Tb2O2S (P-3m1): calculated and measured properties

Density. Calculations give 7.61 g/cm³ with DFT-r2SCAN, 7.68 g/cm³ with r2SCAN+rVV10 and 7.894 g/cm³ with DFT-PBEsol. Measurements give 7.56 g/cm³ (X-ray).